DFT results

compound	symmetry	system	method	remark	result
RbGaP	C2/m	(010) facet, 5.9-Å-thick slab	N12-SX	-	CBM depth below vacuum 1.8 eV
Ba4PBiO	I4mm	-	r²SCAN+rVV10	doubtful: it includes the strain energy of another functional's geometry	formation energy -1.7 eV atom⁻¹
ZrS2I2	-	Te(S) (site 2 of 2) in a sheet, 1 out of 12	DFT-HSE06	-	calculated largest eigenvalue gap in the neighborhood of the Fermi level 2.098 eV; calculated HOMO-LUMO gap 2.098 eV
NbWMo2Si8	I4/mmm	neutral Si vacancy (next to 4 Mo, 1 Nb and 5 Si), 24-atom cell	DFT-r2SCAN	-	average outward breathing displacement of the defect's nearest neighbours 0.010 angstrom; maximum host-atom displacement Δr_max 0.119 angstrom
AlMgZnSbO6	R3	-	DFT-PBEsol	-	density 5.489 g/cm³; average distance from each atom to its closest neighbor 1.950 angstrom; a-axis lattice constant 5.107 angstrom; unit-cell parameter c 13.44 angstrom; average distance from Zn to its 3 nearest neighbors 1.994 angstrom; average distance from Mg to its 3 nearest neighbors 2.020 angstrom
IrGe	Pnma	(100) facet, 13.9-Å-thick slab	HISS+SOC	-	vacuum work function 4.9 eV
HCoOCl	P63mc	-	DFT-r2SCAN	-	net magnetization 0.8 μB/atom
YScTa2Ir4P4	Pm	-	PET-OMAD-S (machine-learned potential)	-	volume per atom 18 Å^3/atom
hcp Fe	P63/mmc	Sc(Fe), 1 out of 36	OFR2	doubtful: it includes the strain energy of another functional's geometry	substitution energy E_sub 1.6 eV
Sc5O2	P-1	Mo(Sc) (site 3 of 3), 1 out of 20	BLYP	-	density of states within about 0.4 eV of the Fermi energy 0.983 states/eV per atom
Pb2SnS2Se	Pm	neutral Se vacancy (next to 4 Pb and 2 Sn), 24-atom cell, from the pure elements	DFT-PBEsol	-	formation energy 2.0 eV
Ge6SSeTe4	P1	neutral Te vacancy (site 1 of 4), 24-atom cell, from the pure elements	DFT-HSE06	doubtful: it includes the strain energy of another functional's geometry	formation energy 2.0 eV
Ga4AlP3As2	R3m	(11-20) surface, 7.8 Å film	DFT-HSE06	-	average distance from each atom to its closest neighbor 2.358 angstrom; slab thickness between the outermost nuclei 6.574 angstrom; shortest nearest-neighbor distance 2.325 angstrom
Sr5Cu2O8	I4/mmm	neutral N interstitial, 45-atom cell	DD-RSH-CAM	-	calculated largest eigenvalue gap in the neighborhood of the Fermi level 1.844 eV; calculated HOMO-LUMO gap 1.844 eV; total spin magnetic moment of the cell 1 μ_B; largest atomic spin magnetic moment 0.820 μ_B
La2CuGa4Al3	C222	Si substituting for Ga (site 2 of 3), 1 in 12	DFT-r2SCAN	-	a-axis lattice constant 6.146 angstrom; unit-cell parameter b 6.174 angstrom; unit-cell parameter c 10.47 angstrom; mean dopant–neighbour distance over the 4 closest atoms 2.558 angstrom; relative change in volume per atom -0.201 %
La2Cu3Si	P63/mmc	-	vdW-DF3-opt1	doubtful: it includes the strain energy of another functional's geometry	formation energy -0.3 eV atom⁻¹